Calculated properties

formula; space group; case; functional; result
V2W3O14; P2_1/c; -; r2SCAN+U; K_0 54 GPa
Ag4Hf3S8; P2_13; -; r2SCAN meta-GGA; "modulus of elasticity in shear 20 GPa; Young's modulus 55 GPa"
InAs2Se6; C2/c; (10-1) surface; r2SCAN+rVV10; electron work function 5.75 eV
ordered Ga0.2Al0.8As; I-4; temperature: 300; r2SCAN meta-GGA; "κ_L along the highest-κ direction at room temperature (r2SCAN, BTE) 46.73 W m-1 K-1; average LTC at room temperature excluding isotope scattering, from r2SCAN Boltzmann transport calculations 46.63 W m-1 K-1; 4ph scattering rate Γ_4ph normalised by the total rate for heat-carrying modes at room temperature (BTE with r2SCAN force constants) 10.0 %; mean free path above which phonons carry half of the heat at room temperature (Boltzmann transport, r²SCAN) 404.3 nm; r2SCAN phonon thermal conductivity in the a direction at room temperature from Boltzmann transport theory 46.73 W m-1 K-1; BTE-calculated b-direction phonon thermal conductivity κ_ph at room temperature in r2SCAN 46.73 W m-1 K-1"
Ti7B10N2; P-6m2; -; r2SCAN meta-GGA; average volume per atom 8.7 Å^3/atom
Hf4ZrAl3C7; P3m1; -; r2SCAN meta-GGA; E_form -0.79 eV/atom
Ru2TaIn; Fm-3m; -; r2SCAN+rVV10; K_0 249 GPa
MnAlGe; Imm2; (100) surface; r2SCAN meta-GGA; surface energy per unit area 1.14 J/m²